Simulation summary

Compound	Space group	Method	Colour CIELAB (L*)	Colour CIELAB (a*)	Colour CIELAB (b*)	Colour CIELAB (C*)
NdMgSi2	I41/amd	r²SCAN	77	-1	1	1
Ca2Pd3Ag	P63/mmc	r²SCAN	77	0.00	-2	2
ZrSnPo	P4/nmm	r2SCAN+rVV10	76	2	1	2
Sc2HfNi3	Cmmm	r²SCAN	67	0.00	-3	3
YSc6Se8	Fm-3m	r²SCAN	36	12	-31	33
Yb3SbIBr2	P4/mmm	r2SCAN+rVV10	54	-2	3	4
Sc2NiCu	Fm-3m	r²SCAN	68	-3	2	4
Ag5Zn2Al5	C2/m	r²SCAN	91	0.00	0.00	0.00
Cu6Zn2Ge	P-1	r²SCAN	87	2	7	7
Hf5In3	P4/mmm	r²SCAN	78	-1	4	4
La5Cu4As4O4Cl2	I4/mmm	r²SCAN	71	-3	9	10
ordered Ba0.75Sr0.25Mg2	R3m	r²SCAN	84	7	10	12
LaNiBi2	P4/nmm	r2SCAN+rVV10	76	-2	10	10
Y2ScAl3	P4/mmm	r²SCAN	82	-2	3	4
Ba4MgZn	P4/mmm	r²SCAN	75	4	6	7
Eu2NiH6	I4/mmm	r²SCAN	45	-3	-7	8